First-principles data

With r2SCAN+rVV10, we obtain for RbSrAs (P6<sub>3</sub>/mmc) a density of 4.43 g/cm^3, an E<sub>compound</sub> − E<sub>competing</sub> phases of 63 meV/atom and a cohesive energy of 2.88 eV/atom. Calculations on Sc<sub>3</sub>CS<sub>2</sub> (P-3m1) with phonons alone in PBEsol, at 300 K yield an electron mean free path λ (300 K) of 8.5 nm.